DFT results

tetragonal PdPt9Cu2 [P4/mmm] by DFT-r2SCAN => electronic density of states N(EF) with SO coupling 1.00 per eV per atom
Rh5AuIn4 [P4/mmm] by DFT-r2SCAN => color coordinate L* 78, a* (CIELAB colour) -3, CIELAB yellow-blue coordinate b* 5, CIELAB chroma C* 6
tetragonal FePt [I4_1/amd] by DFT-HSE06 => calculated Eg 0.00 eV [experiment: FePt (P4/mmm): band gap = 0 eV (metallic, no gap)]
Pd3Cu2As [Cmmm] by DFT-r2SCAN => ε″ (interband, 0.5 eV) 80, ε″ (interband, 0.75 eV) 70, ε″ (interband, 1 eV) 46, ε″ (interband, 1.25 eV) 33, ε″ (interband, 1.5 eV) 27, ε″ (interband, 2 eV) 19
orthorhombic La4Ni2C5 [Pmm2] by DFT-r2SCAN => orbital-resolved DOS at EF for La 5d (eV⁻¹ per La atom) 0.71, orbital-resolved DOS at EF for La 4f (eV⁻¹ per La atom) 0.062, orbital-resolved DOS at EF for Ni 3d (eV⁻¹ per Ni atom) 0.25, orbital-resolved DOS at EF for C 2p (eV⁻¹ per C atom) 0.21
Y3CBi [Pm-3m] by DFT-r2SCAN => occupied Bi 6p band centre relative to EF -3.57 eV
TiTaN [Pnma] by DFT-r2SCAN => magnitude of the Ta quadrupole coupling constant 929 MHz, highest NQR transition frequency for Ta 197 MHz, Vzz at the N nucleus 1.08 ×10²¹ V/m², (Vxx − Vyy)/Vzz at the N site 0.99, magnitude of the N quadrupole coupling constant 0.533 MHz, highest NQR transition frequency for N 0.532 MHz
CaMnTeO6 [P-31c] by r2SCAN+U => cell volume per atom 12.4 A^3/atom
hexagonal Gd2Fe2I [P6_3/mmc] by DFT-r2SCAN => magnetic moment per atom 2.30 μB/atom
tetragonal FePd6Au [P4/mmm] by DFT-r2SCAN => magnetic moment per atom 0.66 μB/atom
monoclinic CoInTiS3 [P2_1/m] by DFT-r2SCAN => maximum spin moment within an atomic sphere 1.73 Bohr magnetons
orthorhombic Cu5Si [Amm2] by DFT-r2SCAN => cell volume per atom 11.6 A^3/atom